Formula  Space group  Functional  Result
rhombohedral CuNiF6  R-3, No. 148  r2SCAN+U  highest Γ-point phonon frequency without LO–TO splitting 583 cm^-1; IR intensity ratio I_max/ΣI 30 %; band strength A of the most intense infrared absorption 822 km/mol per formula unit; volume-normalized sum of all IR mode intensities 31.94 km/mol per Å³
vanadium aluminum carbide MAX phase  P63/mmc, No. 194  r2SCAN  highest Γ-point phonon frequency without LO–TO splitting 700 cm^-1
hexagonal Ba5As3  P63/mcm, No. 193  r2SCAN  highest Γ-point phonon frequency without LO–TO splitting 141 cm^-1; min. optical phonon freq. -26 cm^-1
hexagonal BaPd5  P6/mmm, No. 191  r2SCAN  highest Γ-point phonon frequency without LO–TO splitting 222 cm^-1; min. optical phonon freq. 58 cm^-1; Ba vibrational wavenumber (in phase with its own images) 87.4 cm^-1
La2ThB2N4  Immm  r2SCAN  highest Γ-point phonon frequency without LO–TO splitting 1029 cm^-1
hexagonal YGa2  P6/mmm, No. 191  r2SCAN  highest Γ-point phonon frequency without LO–TO splitting 275 cm^-1; min. optical phonon freq. 51 cm^-1; Y vibrational wavenumber (in phase with its own images) 117 cm^-1
monoclinic CuTi2O2(PO4)2  P21/c, No. 14  r2SCAN+U  highest Γ-point phonon frequency without LO–TO splitting 1160 cm^-1; IR intensity ratio I_max/ΣI 17 %; band strength A of the most intense infrared absorption 3501 km/mol per formula unit; volume-normalized sum of all IR mode intensities 114.41 km/mol per Å³
tetragonal BaAu2Sn2  P4/nmm, No. 129  r2SCAN  highest Γ-point phonon frequency without LO–TO splitting 144 cm^-1; min. optical phonon freq. -13 cm^-1
NiTeO3  Pnma  r2SCAN+U  highest Γ-point phonon frequency without LO–TO splitting 696 cm^-1
monoclinic CaFe2Cl8  C2/c, No. 15  r2SCAN+U+rVV10  highest Γ-point phonon frequency without LO–TO splitting 421 cm^-1; IR intensity ratio I_max/ΣI 16 %; band strength A of the most intense infrared absorption 269 km/mol per formula unit; volume-normalized sum of all IR mode intensities 5.46 km/mol per Å³; ν (strongest IR line) 365 cm^-1
Mg2Zr5O12  P-1  r2SCAN+rVV10  highest Γ-point phonon frequency without LO–TO splitting 762 cm^-1; dominant Raman peak position (700–1400 cm⁻¹ window) 762 cm^-1; Raman scattering efficiency of the strongest peak in the 700–1400 cm⁻¹ range 11.6 10⁻⁹ per cm and steradian; fraction of the full spectrum's integrated Raman intensity due to the strongest line from 700 to 1400 cm⁻¹ 2 %; Raman efficiency summed over all non-longitudinal modes between 700 and 1400 cm⁻¹ 18.6 10⁻⁹ per cm and steradian
triclinic ZnNi9O10  P-1, No. 2  r2SCAN+U  highest Γ-point phonon frequency without LO–TO splitting 547 cm^-1; IR intensity ratio I_max/ΣI 29 %; band strength A of the most intense infrared absorption 3271 km/mol per formula unit; volume-normalized sum of all IR mode intensities 61.23 km/mol per Å³; ν (strongest IR line) 370 cm^-1
orthorhombic Sc2ZrN2  Immm, No. 71  r2SCAN  highest Γ-point phonon frequency without LO–TO splitting 517 cm^-1; min. optical phonon freq. 189 cm^-1; root mean square phonon frequency ω_rms 345 cm^-1
trigonal Na2Sn4O9  P-3c1, No. 165  r2SCAN  highest Γ-point phonon frequency without LO–TO splitting 740 cm^-1; dominant Raman peak position (120–400 cm⁻¹ window) 355 cm^-1; Raman scattering efficiency of the strongest peak in the 120–400 cm⁻¹ range 87.2 10⁻⁹ per cm and steradian; fraction of the full spectrum's integrated Raman intensity due to the strongest line from 120 to 400 cm⁻¹ 21 %; Raman efficiency summed over all non-longitudinal modes between 120 and 400 cm⁻¹ 162.9 10⁻⁹ per cm and steradian
tetragonal MgTaN2  I41/amd, No. 141  r2SCAN  highest Γ-point phonon frequency without LO–TO splitting 592 cm^-1; min. optical phonon freq. 98 cm^-1; root mean square phonon frequency ω_rms 422 cm^-1
tetragonal YGa6  P4/nbm, No. 125  r2SCAN  highest Γ-point phonon frequency without LO–TO splitting 262 cm^-1; min. optical phonon freq. -18 cm^-1
tetragonal thallium perrhenate  -  r2SCAN  highest Γ-point phonon frequency without LO–TO splitting 987 cm^-1; dominant Raman peak position (120–400 cm⁻¹ window) 338 cm^-1; Raman scattering efficiency of the strongest peak in the 120–400 cm⁻¹ range 208.3 10⁻⁹ per cm and steradian; fraction of the full spectrum's integrated Raman intensity due to the strongest line from 120 to 400 cm⁻¹ 15 %; Raman efficiency summed over all non-longitudinal modes between 120 and 400 cm⁻¹ 420.8 10⁻⁹ per cm and steradian
Ca2Cu15Zn2  R-3m  r2SCAN  highest Γ-point phonon frequency without LO–TO splitting 280 cm^-1; min. optical phonon freq. 61 cm^-1; Ca vibrational wavenumber (in phase with its own images) 173.4 cm^-1
pyrochlore Lu2Ti2O7  Fd-3m  r2SCAN  highest Γ-point phonon frequency without LO–TO splitting 802 cm^-1; dominant Raman peak position (120–400 cm⁻¹ window) 305 cm^-1; Raman scattering efficiency of the strongest peak in the 120–400 cm⁻¹ range 690.6 10⁻⁹ per cm and steradian; fraction of the full spectrum's integrated Raman intensity due to the strongest line from 120 to 400 cm⁻¹ 59 %; Raman efficiency summed over all non-longitudinal modes between 120 and 400 cm⁻¹ 828.4 10⁻⁹ per cm and steradian
tetragonal disodium cyanamide  I4/mmm, No. 139  r2SCAN  highest Γ-point phonon frequency without LO–TO splitting 1998 cm^-1; dominant Raman peak position (700–1400 cm⁻¹ window) 1280 cm^-1; Raman scattering efficiency of the strongest peak in the 700–1400 cm⁻¹ range 64.0 10⁻⁹ per cm and steradian; fraction of the full spectrum's integrated Raman intensity due to the strongest line from 700 to 1400 cm⁻¹ 47 %; Raman efficiency summed over all non-longitudinal modes between 700 and 1400 cm⁻¹ 64.0 10⁻⁹ per cm and steradian
rhombohedral TiMoC2  R-3m, No. 166  r2SCAN  highest Γ-point phonon frequency without LO–TO splitting 727 cm^-1; min. optical phonon freq. 138 cm^-1; root mean square phonon frequency ω_rms 426 cm^-1
TiGeO4  Cmmm  r2SCAN  highest Γ-point phonon frequency without LO–TO splitting 826 cm^-1; dominant Raman peak position (120–400 cm⁻¹ window) 155 cm^-1; Raman scattering efficiency of the strongest peak in the 120–400 cm⁻¹ range 17.6 10⁻⁹ per cm and steradian; fraction of the full spectrum's integrated Raman intensity due to the strongest line from 120 to 400 cm⁻¹ 2 %; Raman efficiency summed over all non-longitudinal modes between 120 and 400 cm⁻¹ 17.6 10⁻⁹ per cm and steradian
orthorhombic ruthenium tetracarbonyl  Ibam, No. 72  r2SCAN+rVV10  highest Γ-point phonon frequency without LO–TO splitting 2177 cm^-1; dominant Raman peak position (120–400 cm⁻¹ window) 162 cm^-1; Raman scattering efficiency of the strongest peak in the 120–400 cm⁻¹ range 127.9 10⁻⁹ per cm and steradian; fraction of the full spectrum's integrated Raman intensity due to the strongest line from 120 to 400 cm⁻¹ 10 %; Raman efficiency summed over all non-longitudinal modes between 120 and 400 cm⁻¹ 175.9 10⁻⁹ per cm and steradian
rhombohedral SrNi4O8  R-3m, No. 166  r2SCAN+U  highest Γ-point phonon frequency without LO–TO splitting 653 cm^-1; IR intensity ratio I_max/ΣI 51 %; band strength A of the most intense infrared absorption 3668 km/mol per formula unit; volume-normalized sum of all IR mode intensities 43.02 km/mol per Å³; ν (strongest IR line) 535 cm^-1
Ca2ZrO4  Pbam  r2SCAN  highest Γ-point phonon frequency without LO–TO splitting 653 cm^-1; dominant Raman peak position (120–400 cm⁻¹ window) 351 cm^-1; Raman scattering efficiency of the strongest peak in the 120–400 cm⁻¹ range 32.0 10⁻⁹ per cm and steradian; fraction of the full spectrum's integrated Raman intensity due to the strongest line from 120 to 400 cm⁻¹ 14 %; Raman efficiency summed over all non-longitudinal modes between 120 and 400 cm⁻¹ 105.5 10⁻⁹ per cm and steradian
Sr2RuN2  I4/mmm  r2SCAN  highest Γ-point phonon frequency without LO–TO splitting 844 cm^-1; min. optical phonon freq. 105 cm^-1; root mean square phonon frequency ω_rms 312 cm^-1
tetragonal Ti2VMo2  I4/mmm, No. 139  r2SCAN  highest Γ-point phonon frequency without LO–TO splitting 287 cm^-1; min. optical phonon freq. 79 cm^-1; root mean square phonon frequency ω_rms 177 cm^-1
tetragonal MgTaIr2  I4/mmm, No. 139  r2SCAN  highest Γ-point phonon frequency without LO–TO splitting 340 cm^-1; min. optical phonon freq. 123 cm^-1; root mean square phonon frequency ω_rms 195 cm^-1
α-copper(II) arsenate  P21/c, No. 14  r2SCAN+U  highest Γ-point phonon frequency without LO–TO splitting 859 cm^-1; IR intensity ratio I_max/ΣI 21 %; band strength A of the most intense infrared absorption 1476 km/mol per formula unit; volume-normalized sum of all IR mode intensities 48.31 km/mol per Å³; ν (strongest IR line) 772 cm^-1
monoclinic Li2MnCrO4  C2/c, No. 15  r2SCAN  highest Γ-point phonon frequency without LO–TO splitting 613 cm^-1; IR intensity ratio I_max/ΣI 15 %; band strength A of the most intense infrared absorption 829 km/mol per formula unit; volume-normalized sum of all IR mode intensities 80.45 km/mol per Å³; ν (strongest IR line) 455 cm^-1
NaCu(SO4)F  C2/c  r2SCAN+U  highest Γ-point phonon frequency without LO–TO splitting 1186 cm^-1; IR intensity ratio I_max/ΣI 24 %; band strength A of the most intense infrared absorption 940 km/mol per formula unit; volume-normalized sum of all IR mode intensities 41.52 km/mol per Å³
tetragonal HfTaN  P4/nmm, No. 129  r2SCAN  highest Γ-point phonon frequency without LO–TO splitting 538 cm^-1; min. optical phonon freq. 106 cm^-1; root mean square phonon frequency ω_rms 291 cm^-1